Computed values

At the PBE0@PBE level, hexagonal ordered YIn0.5Ga0.5O3 (#187) ((0001) in-plane biaxial strain of -2%) shows a calculated smallest direct gap of 4.932 eV.
According to HSE, hexagonal diamond silicon (#194) ((0001) biaxial strain, ε∥ = +4.5%, ε⊥ = 0) has a calculated smallest direct gap of 1.001 eV. When unstrained Si (diamond, Fd-3m) is measured, the smallest direct gap is 3.4 eV (approximate).
According to LDA, monoclinic sodium hydrogen selenate (#14) (uniaxial strain ε = +1.2% along [001]) has a calculated smallest direct gap of 3.554 eV.
At the rev-vdW-DF2 level, hexagonal SiSbAsO7 (#173) (at 5 GPa) shows a calculated smallest direct gap of 2.317 eV.
At the PBE0@PBE level, Ga7AlP3As5 (Cm) (+1.6% biaxial strain in the (001) plane, other dimensions held) shows a calculated smallest direct gap of 2.155 eV.
At the HSE06@PBE level, orthorhombic ordered MoS1.5Se0.5 (#25) ((010) in-plane biaxial strain of +2.4%) shows a calculated smallest direct gap of 1.509 eV.
At the HSE06@PBE level, Al2SeS (Pmn21) shows a calculated smallest direct gap of 2.566 eV.
According to GW (G0W0@PBE), perovskite KZnF3 (Pm-3m) has a calculated smallest direct gap of 9.159 eV.
According to HSE06@PBE, a sheet of hafnium disulfide has a calculated smallest direct gap of 3.147 eV.
According to HSE06@PBE, Pb4Al2TaNbO12 (I4/mmm) has a calculated smallest direct gap of 2.738 eV.
At the HSE06@PBE level, monoclinic ordered MoS1.25Se0.75 (#8) ((100) in-plane biaxial strain of -3.6%) shows a calculated smallest direct gap of 1.569 eV.
At the PBE0 level, cubic LiLaHfTiO6 (#216) shows a calculated smallest direct gap of 4.698 eV.